Compound	Symmetry	Theory	Remark	Result
Mn4CoPtNi4	P4/m	AM05	not the ground state	magnetic moment 1.56 μB/atom
Y3Ru2Au	P4/mmm, #123	DFT-HSE06	-	mean atomic volume 20.6 A^3/atom